First-principles data

According to hybrid DFT (HSE06), MgGa [I4₁/a] (r2SCAN structure) has a ρ₀λ product along a (constant mean free path approximation) of 14.5 ×10⁻¹⁶ Ω m², a ρ₀λ product along c (constant mean free path approximation) of 24.6 ×10⁻¹⁶ Ω m² and a ratio λ/⟨σ⟩ of mean free path to direction-averaged conductivity (constant λ) of 16.8 ×10⁻¹⁶ Ω m². At the DFT (r2SCAN) level, an O atom (bonded to 4 In; 2.74 Å from the defect) at an O vacancy (charge 0; the missing O was bonded to 3 In; nearest metals In at 2.0 Å, In at 2.1 Å, In at 2.3 Å, In at 2.9 Å and Zn at 3.2 Å) in a-InGaZnO (In:Ga:Zn = 10:1:1) (remark: such values missed their lab check; a learned potential made the glass; it may ionize in a larger cell) shows a ¹⁷O quadrupole coupling C_Q (eQV_zz/h) of 4.20 MHz and an electric field gradient asymmetry parameter of 0.43. At the TASK on r²SCAN geometries level, Sn-doped Si (Fd-3m, 2.3×10²⁰ cm⁻³, 0.463 at.% substitutional Sn) (periodic array of neutral dopants, at the undoped r2SCAN lattice, no spin-orbit coupling) (remark: not checked against measurements) shows an rms electron–impurity matrix element times supercell volume at momentum transfer 0.39 Å⁻¹, 0.00 eV from the band edge of 12 eV Å³. At the DFT (r2SCAN) level, Ti solute atom in the Σ9 (114)/[11̄0] symmetric tilt GB of face-centred cubic Cu (substituting for Cu 3.6 Å from the boundary plane, one solute atom per 1.08 nm²) (remark: this method missed its lab check) shows an impurity segregation energy with respect to the substitutional position in bulk Cu (negative = attractive) of -0.10 eV. At the r²SCAN on r²SCAN+rVV10 geometries level, a surface N atom (bonded to 2 Si; 0.2 Å below the surface's top heavy atom; one of 9 alike) of clean β-Si₃N₄(0001) slab (remark: the surface is metastable, as it has a lower form) shows a N Bader charge (ground state) of -2.15 e and a Bader charge on N in the core-hole state, including the charge of the hole of -1.61 e. At the r²SCAN + SOC + a Boltzmann size-effect model level, Ru₂Al₃ [I4/mmm] (averaged over orientations, single crystal with fully diffuse surfaces) (remark: not checked against measurements; its bulk resistivity comes from a calculation that missed its lab check) shows a resistivity at 295 K for a film thickness of 5 nm of 32.5 μΩ cm, a resistivity at 295 K for a film thickness of 10 nm of 23.0 μΩ cm, a resistivity at 295 K for a film thickness of 20 nm of 17.7 μΩ cm and a resistivity at 295 K for a film thickness of 50 nm of 14.3 μΩ cm. According to optB88-vdW//rev-vdW-DF2, scission of SiCl₄* into SiCl₃* and Cl* on the (011) face of IrSi terminated by Si (axes b < a < c) (remark: the same calculation in rev-vdW-DF2 missed its lab check) has an Ea from the adsorbed reactant of 0.88 eV and an energy of the activated complex relative to the reactant in the gas phase of 0.33 eV. According to r²SCAN+rVV10, the etch step *RuO2 + *Cl → RuO2Cl(g) (the Ru is an adatom, and takes Cl from the terrace) on Cl-covered Ru(0001) (1.0 Cl atoms per nm² on the terrace) (1.01 nm² cell) (remark: a structure isn't fully relaxed) has a r(Ru-Cl) at the TS, bond formed of 2.86 Å, a Ru-Cl distance at the transition state, a bond that the reaction breaks, shorter of two of 2.84 Å, a Ru-Cl distance at the transition state, a bond that the reaction breaks, longer of two of 3.62 Å and a ν_imag of the transition state (lower bound) of 105 cm⁻¹. At the optB88-vdW//rev-vdW-DF2 level, the reaction CH* → C* + H* on Si-terminated hexagonal MoSi2(10-11) (remark: the same calculation in rev-vdW-DF2 missed its lab check) shows an Ea from the adsorbed reactant of 1.66 eV. According to RPBE//rev-vdW-DF2, the reaction Hf(N(CH3)2)2* → Hf(CH3NCH2)(N(CH3)2)* + H* on Si-terminated HfSi(210) (axes b < c < a) (remark: this method puts whole depositions too far uphill) has a reaction energy at infinite separation of the adsorbed species of 0.14 eV. At the HSE06 ΔSCF on r²SCAN geometries level, a Zn atom (neighbours O at 1.92, 1.93 and 2.01 Å; H at 1.66 Å; nearest metal Zn at 2.93 Å; 1.66 Å from the defect) at interstitial H (charge -1; as H on metal; nearest metals Zn at 1.7 Å, Zn at 1.7 Å, Ga at 2.8 Å, Zn at 3.4 Å and Ga at 3.5 Å) in amorphous-phase InGaZnO₄ (remark: not checked against measurements; a learned potential made the glass; usually not the lowest form at this charge; includes a lasting rearrangement of the glass; without the cell's charged background, about 0.2 eV higher per unit of positive charge) shows a Zn 2p XPS binding energy shift vs. the mean over Zn atoms in the defect-free film of -0.28 eV. According to DFT (r2SCAN), N substituting for O at the I1 intrinsic stacking fault on (0001) in ZnO [P6₃mc] (charge -1) has a net atomic charge of N from Bader analysis, site nearest the fault plane of -1.52 e, a d_min(N–X) at the site nearest the fault plane, X = any neighboring atom of 1.907 Å, a Bader charge of N far from the fault of -1.53 e and a nearest-neighbor distance of N far from the fault of 1.907 Å.